compound  symmetry  theory  result
Mn2Ni2GeSe  P-4m2  r2SCAN meta-GGA  density 7.02 g/cm³; energy above competing phases 206 meV/atom; cohesive energy 4.01 eV/atom; states at Fermi level 0.33 per eV per atom
La<sub>3</sub>SbTe<sub>3</sub>  C2  r2SCAN+rVV10  density 6.78 g/cm³; cohesive energy 5.09 eV/atom